Simulation summary

r2SCAN+rVV10+SOC predicts that Na2BiInSe4 (P2/m, no. 10) has an average volume per atom of 25 Å³/atom. r²SCAN gives RbNa2OCl (P4/mbm, no. 127) a heat of formation of -1.6 eV/atom. r²SCAN gives Cs3TeO4Cl (P-43m, no. 215) a min. optical phonon freq. at Γ (imag. as negative) of 26.31 cm^-1. r²SCAN gives ordered Hf0.5Ti0.5Ru (P4/mmm, no. 123) an average volume per atom of 16 Å³/atom. r²SCAN predicts that CaRhNiSi2 (I-4m2, no. 119) (uniaxially strained by +2.4% along [110]) (remark: without LO-TO splitting) has a highest Γ-point phonon frequency of 376 cm^-1. PBEsol gives Ti2Si (Immm, no. 71) an average volume per atom of 15 Å³/atom. B3LYP gives Al3PAs2 (Cmc21) a theoretical band-gap energy of 3.1 eV. PBEsol predicts that BeGeN2 (I-42d, no. 122) (remark: without LO-TO splitting) has a highest Γ-point phonon frequency of 762 cm^-1. rSCAN gives CsLiZnS2 (I-4m2, no. 119) a heat of formation of -1.3 eV/atom. r²SCAN predicts that CsPdO6I (P312) (remark: doubtful) has a hole conductivity effective mass (directional harmonic mean) of 4.114 m_0. PBEsol predicts that Mg2RuH6 (Fm-3m, no. 225) has an ε(0) of 17. PET-OMat-S (machine-learned potential) gives Ta2V3Co (R-3m, no. 166) a heat of formation of -0.2 eV/atom. PET-OMat-S (machine-learned potential) gives WPt2Cu (P4/mmm, no. 123) a c44 of 107.0 GPa, a Poisson's ratio (Voigt–Reuss–Hill average) of 0.318, an isotropic aggregate VP of 4.283 km s⁻¹, a transverse sound velocity vt of the polycrystalline aggregate of 2.211 km s⁻¹ and a Debye temperature derived from elastic moduli of 300.7 K. HSE06 predicts that Sc4IrZn3 (P4/mmm, no. 123) has a B0 of 97 GPa. PBEsol+U predicts that strontium tellurate (SrTeO4) (R-3m, no. 166) (remark: without LO-TO splitting) has a highest Γ-point phonon frequency of 691 cm^-1. r2SCAN+D3(BJ) gives CdPbSeTe (P3m1, no. 156) (at 4.5 GPa) (remark: without LO-TO splitting) a highest Γ-point phonon frequency of 187 cm^-1.